Computed values

GGA-PBE gives Nb4Hf2C5 (space group C2) a mean nearest-neighbour (NN) distance of carbon for a coordination number of 6 of 2.247 Å.
r²SCAN gives Nb5Hf3C7N (space group Amm2) a mean nearest-neighbour (NN) distance of carbon for a coordination number of 6 of 2.259 Å.